Simulation summary

Crystal, Space group, Case, Functional, Result
trigonal WMoSTe3, P3m1, uniaxial strain ∥ [1-100]: -1.2%, rVV10, atomic volume 24.1 Å3/atom
orthorhombic Rh2Co4Ni intermetallic, Imm2, -2.4% biaxial (100) strain at constant perpendicular cell length, PET-OMat-S (machine-learned potential), total energy per atom referenced to zero strain 18.97 meV atom⁻¹; average of the two in-plane principal stresses (tension taken as positive) -11.09 GPa